Simulation summary

Crystal	Symmetry	Case	Method	Remark	Result
hydrogen-terminated silicon (100)-(2×1) with singly capped dimer atoms and 0.8 × 10¹⁴ cm⁻² of fluorine in place of hydrogen	-	recoil ejection of F from the surface, T = 0 K, cell area A = 1.18 nm², E_recoil = 6.766 eV, outward and ⊥ surface, outermost F bound to 1 surface Si, single trajectory	r2SCAN molecular dynamics	-	atomic-sphere magnetic moment of the F at t = 6.78 fs 0.00 Bohr magnetons; atomic-sphere magnetic moment of the F at t = 14.87 fs 0.00 Bohr magnetons; atomic-sphere magnetic moment of the F at t = 23.87 fs 0.00 Bohr magnetons; atomic-sphere magnetic moment of the F at t = 35.87 fs 0.43 Bohr magnetons; atomic-sphere magnetic moment of the F at t = 49.37 fs 0.51 Bohr magnetons; atomic-sphere magnetic moment of the F at t = 65.87 fs 0.54 Bohr magnetons
isolated neutral Li–V diatomic system	-	lowest state identified, negative values mean the vanadium end is negative	scalar-relativistic r2SCAN	-	electric dipole moment at an internuclear distance of 0.07 Å 1.17 D; electric dipole moment at an internuclear distance of 0.1 Å 1.19 D; electric dipole moment at an internuclear distance of 0.125 Å 0.87 D; electric dipole moment at an internuclear distance of 0.15 Å 0.74 D; electric dipole moment at an internuclear distance of 0.2 Å 0.57 D; electric dipole moment at an internuclear distance of 0.25 Å 0.49 D
amorphous InGaZnO_x (In/Ga/Zn molar ratio 1/1/2)	-	O atom (bonded to 2 Ga and 1 Zn at 1.82 to 1.97 Å), quenched structure 5, no defects	LAK on r2SCAN geometries	such values missed their lab check; a learned potential made the glass	NQCC C_Q for ¹⁷O 5.41 MHz
amorphous Ga-Zn oxide (Ga:Zn = 1:2)	-	O atom (bonded to 1 Ga and 2 Zn; 3.36 Å from the defect) at an O vacancy (charge +2; the missing O was bonded to 1 Ga and 2 Zn; nearest metals Zn at 2.5 Å, Zn at 2.5 Å, Ga at 2.9 Å, Ga at 3.1 Å and Ga at 3.4 Å)	r2SCAN meta-GGA	such values missed their lab check; a learned potential made the glass; includes a lasting rearrangement of the glass	NQCC C_Q for ¹⁷O 5.06 MHz; electric field gradient asymmetry parameter 0.12
oxygen interstitial (O_i) in amorphous In-Zn oxide with In:Zn = 1:1	-	at a site where it rests at charge 0 as a peroxide ion, with O bonded to Zn at 1.97 Å, In at 2.33 Å, In at 2.40 Å, and O bonded to In at 2.17 Å, Zn at 2.35 Å, In at 2.38 Å	DD-PBE0	a learned potential made the glass; not checked against measurements, and a related check on crystals missed; a single hole may be bound too weakly; one site in one model	defect correlation energy U_eff -0.73 eV
molybdenum disilicide (MoSi2)	I4/mmm, #139	C11b structure, (010)[100] shear, all other stress components relaxed	r2SCAN meta-GGA	-	stiffness of the softest long-wavelength acoustic mode at a shear strain of 14% 106.2 GPa
amorphous InGaZnO4 of low density (5.53 g/cm³)	-	In atom (bonded to 5 O; to 6 O without the defect; 2.45 Å from the defect) at an O vacancy holding one H (charge +1; as H on metal; the missing O was bonded to 3 In and 1 Zn; nearest metals In at 1.8 Å, In at 2.5 Å, In at 2.8 Å, In at 2.9 Å and Zn at 3.0 Å)	HSE06 on r2SCAN geometries	such values missed their lab check, which had only other elements; a learned potential made the glass; the sign means little, as η is near 1	C_Q (e²qQ/h) of ¹¹⁵In 284 MHz
gas-phase protolysis ScCp3 + HI → ScCp2I + CpH	-	-	ωB97X-D3(BJ)	-	length of the newly formed Sc–I bond in the first product 2.72 Å; Mayer bond order of the new Sc-I bond in the first product 0.99; Hirshfeld partial charge on the Sc atom of the first product 0.40 e; new H–C bond length in the second product 1.11 Å; BO_Mayer(H–C) of the new bond in product 2 0.92